Computed values

| crystal | case | method | remark | quadrupole coupling C_Q of ¹⁷O [MHz] |
|---|---|---|---|---|
| amorphous InGaZnO4 of low density (5.24 g/cm³) | O atom (bonded to 2 In and 1 Ga; 3.62 Å from the defect) at interstitial H (charge -1; as a hydroxyl; nearest metals Ga at 2.5 Å, In at 2.6 Å, Zn at 2.8 Å, In at 3.0 Å and In at 3.1 Å) | LAK on r2SCAN geometries | such values missed their lab check; a learned potential made the glass; metals trap two of the electrons, and in HSE06 such forms are almost never as stable as charge +1 | 3.99 |